Calculated properties

r²SCAN gives La3Sc2Ag3 (space group Immm, orthorhombic) a ΔE_f of -0.16 eV/atom.